Simulation summary

Formula	Symmetry	Theory	Result
KReO2F4	P-421m	r2SCAN+rVV10 shifted to the HSE06 gap	refractive index at 589 nm (across c) 1.66; refractive index at 589 nm (along c) 1.65
LiCmW2O8	P-1	r2SCAN shifted to the HSE06 gap	refractive index at 589 nm (at 42° from a) 2.07; refractive index at 589 nm (at 24° from c) 2.11; refractive index at 589 nm (at 46° from b) 2.16